compound; space group; system; theory; remark; result
PtAl2 (platinum dialuminide); Fm-3m; substrate-free layer, 1.88 nm thick, parallel to the (110) plane, 9 atomic layers; r²SCAN; not checked against measurements; "excess energy with respect to bulk at 0 K 0.171 eV/atom; energy relative to bulk, normalised to the nominal surface area (T = 0 K) 1.50 J m-2"
surface reaction HCOOH_ads → CHOH_ads + O_ads on Mo(110) with 1.7 × 10¹⁴ cm⁻² of preadsorbed (CH3)3CN; -; 1.75 nm² cell; harmonic transition-state theory on RPBE//rev-vdW-DF2; any barrier to entering the layer is left out; log10 of the reactive uptake coefficient at 300 °C, excluding site blocking by the layer -2.6